Simulation summary

Compound  Symmetry  Theory  Remark  Bulk over shear modulus  Longitudinal sound speed [km/s]  Transverse sound speed [km/s]  Mean sound speed [km/s]  Debye temperature [K]  Minimum lattice thermal conductivity [W/(m K)]
CaAg2In  #194  r2SCAN  metallic, and in good metals electrons carry most of the heat  2.28  3.74  1.97  2.20  231  0.53
LaCuAl  #62  r2SCAN  metallic, and in good metals electrons carry most of the heat  1.69  4.14  2.38  2.65  286  0.65